crystal	theory	remark	result
gas-phase reaction MoCl3(OH)2 → MoCl3(OH) + OH	PBE0-D3(BJ)	not checked against measurements	bond dissociation enthalpy at 298 K 270.1 kJ/mol; reaction entropy at 298 K and 1 bar 167 J/(mol K)
the gas-phase reaction TaCl3(OH)2 → TaCl3(OH) + OH	ωB97M(2)//PBE0-D3(BJ)	not checked against measurements	bond dissociation enthalpy at 298 K 440.4 kJ/mol